At the rSCAN level, a neutral H interstitial in rock-salt HfC (Fm-3m) (32-atom cell) shows a density of electronic states g(E) within roughly 0.4 eV on either side of the Fermi level of 0.123 states/eV per atom.